DFT results

## N migration (inward) at NiAl(100) (Al termination), 1.5 N nm⁻², initial state: lowest-energy site ≤ 2.15 Å deep, final state: lowest-energy site 2.15–4.3 Å deep
rev-vdW-DF2 + harmonic transition-state theory results
remark: not checked against measurements; run without spin, though it may be magnetic
rate constant at 200 °C expressed as log₁₀(k/s⁻¹): 2.1
rate constant at 300 °C expressed as log₁₀(k/s⁻¹): 4.0
rate constant at 400 °C expressed as log₁₀(k/s⁻¹): 5.4